First-principles data

r2SCAN+D3(BJ) run on AgAuS2 [C2/m], +2.25% biaxial strain in the (010) plane, other dimensions held finished: average distance from each atom to its closest neighbor = 2.392 Å, shortest Au–neighbor distance in the first coordination shell = 2.376 Å, longest Au–neighbour distance in the first coordination sphere = 2.376 Å
PBEsol run on Cr2TiVN4 [Cm], on the lattice of Cr2TiNbN4 finished: average distance from each atom to its closest neighbor = 2.049 Å, mean bond length between the V site and its 6 nearest neighbours = 2.098 Å
r2SCAN run on SrAg2GeS2Se2 [P1], -3% biaxial strain in the (010) plane, other dimensions held finished: average distance from each atom to its closest neighbor = 2.417 Å, shortest S–neighbor distance in the first coordination shell = 2.207 Å
PBEsol run on FeCo4Sn5 [P4/mmm], on the lattice of FeCo4Al5 finished: average distance from each atom to its closest neighbor = 2.444 Å, mean bond length between the Sn site and its 8 nearest neighbours = 2.447 Å
r2SCAN run on TaNb3Ni8 [P3m1], +1% biaxial strain in the (10-10) plane, other dimensions held finished: average distance from each atom to its closest neighbor = 2.495 Å, shortest Ta–neighbor distance in the first coordination shell = 2.753 Å, longest Ta–neighbour distance in the first coordination sphere = 3.046 Å
r2SCAN+D3(BJ) run on TiMo3S6Te2 [P3m1], +1.6% biaxial strain in the (0001) plane, other dimensions held finished: average distance from each atom to its closest neighbor = 2.479 Å, shortest Te–neighbor distance in the first coordination shell = 2.710 Å, longest Te–neighbour distance in the first coordination sphere = 2.714 Å
r2SCAN run on scandium(III) oxide [C2/m], +2.4% shear strain between [001] and [010] finished: average distance from each atom to its closest neighbor = 2.036 Å, shortest Sc–neighbor distance in the first coordination shell = 2.001 Å, longest Sc–neighbour distance in the first coordination sphere = 2.372 Å
PBEsol run on Fe4PtNi [P6/mmm], +2% biaxial strain in the (0001) plane, other dimensions held finished: average distance from each atom to its closest neighbor = 2.395 Å, shortest Pt–neighbor distance in the first coordination shell = 2.462 Å, longest Pt–neighbour distance in the first coordination sphere = 2.677 Å
PBEsol run on Rh7Ge [Pmm2], on the lattice of Co7Ge finished: average distance from each atom to its closest neighbor = 2.466 Å, mean bond length between the Rh site and its 12 nearest neighbours = 2.476 Å
r2SCAN run on CoNi3Au2Sn8 [Pm], on the lattice of CoPd3Au2Sn8 finished: average distance from each atom to its closest neighbor = 2.689 Å, mean bond length between the Ni site and its 8 nearest neighbours = 2.727 Å
r2SCAN run on Y3TiAl2O9 [P-3m1], on the lattice of La3TiAl2O9 finished: average distance from each atom to its closest neighbor = 2.021 Å, mean bond length between the Y site and its 12 nearest neighbours = 2.718 Å
HSE06 run on Ca2TiO4 [P4122], +1.5% uniaxial strain along [001], other dimensions held finished: average distance from each atom to its closest neighbor = 2.040 Å, shortest Ca–neighbor distance in the first coordination shell = 2.237 Å, longest Ca–neighbour distance in the first coordination sphere = 2.378 Å
r2SCAN run on CdRuNi2C [P4/mmm], +4.5% uniaxial strain along [100], other dimensions held finished: average distance from each atom to its closest neighbor = 2.137 Å, shortest Cd–neighbor distance in the first coordination shell = 2.778 Å, longest Cd–neighbour distance in the first coordination sphere = 2.840 Å
r2SCAN run on YAsTe [Pnma], +3% shear strain between [001] and [100] (remark: doubtful: the cells may differ in a second way, such as a distortion that only some of them made, so their differences needn't come from the stated change) finished: average distance from each atom to its closest neighbor = 2.904 Å, shortest Y–neighbor distance in the first coordination shell = 3.036 Å, longest Y–neighbour distance in the first coordination sphere = 3.378 Å
r2SCAN run on YGaSnSi [P4/mmm], +3% biaxial strain in the (110) plane, other dimensions held finished: average distance from each atom to its closest neighbor = 2.917 Å, shortest Sn–neighbor distance in the first coordination shell = 3.049 Å, longest Sn–neighbour distance in the first coordination sphere = 3.652 Å
r2SCAN run on Sc4Sb2PS [P4/mmm], on the lattice of Sc4Sb2PSe finished: average distance from each atom to its closest neighbor = 2.826 Å, mean bond length between the S site and its 6 nearest neighbours = 2.828 Å